Calculated properties

According to rMS-RPBEl, substitutional manganese on the magnesium site (Mn(Mg)) in ilmenite-type MgTiO3 (1-in-8 replacement) (remark: doubtful: it includes the strain energy of another functional's geometry) has a substitution energy E_sub of 2.3 eV. According to PBEsol, La substituting for Sr in SrMg2Au (space group Cmcm) (1 in 8) has a substitution energy E_sub of -0.1 eV. At the r2SCAN level, substitutional lead on the gallium site (Pb(Ga)) (site 2 of 6) in Ga6AlSb7 (space group Cm, monoclinic) (1-in-18 replacement) (remark: doubtful) shows a substitution energy E_sub of 1.2 eV. At the PBEsol level, substitutional scandium on the lithium site (Sc(Li)) in ferroelectric LiTaO3 (space group R3c, rhombohedral) (1-in-8 replacement) shows a substitution energy E_sub of -0.3 eV. According to HSE06, substitutional molybdenum on the tungsten site (Mo(W)) in VWCr2 (space group P4/mmm, tetragonal) (1-in-8 replacement) has a substitution energy E_sub of 0.1 eV. At the r2SCAN+D3(BJ) level, Sn substituting for In in Ca2Zn4InGa3 (space group P-4m2) (1 in 4) (remark: doubtful) shows a substitution energy E_sub of 0.1 eV. At the PET-MAD-S 1.6 (machine-learned potential) level, substitutional tantalum on the titanium site (Ta(Ti)) (11-fold site) in Ti2As (space group P31m, trigonal) (1-in-18 replacement) shows a substitution energy E_sub of 0.8 eV. According to PBEsol, Mg substituting for Ti (site 2 of 2) in D024 TiPt3 (space group P63/mmc) (1 in 12) has a substitution energy E_sub of 0.4 eV.